We ran vdW-DF-C09 on CdZn2Mg3O6 (space group Pm, monoclinic) (-0.8% uniaxial strain along [010]) and found that its calculated band gap is 1.2 eV. We ran GW (G0W0 from PBE) on zinc-blende AlP (space group F-43m) and found that its calculated smallest direct gap is 3.993 eV. Measurements on it find a smallest direct gap of 3.63 eV (zincblende, 4 K, optical). We ran SevenNet-0 (machine-learned potential) on SnSi3Ge4 (space group P-43m, cubic) and found that its volume is 23 Å³/atom. When Sr4BiSb (space group Cmcm) is calculated with GGA-PBEsol, the volume is 37 Å³/atom.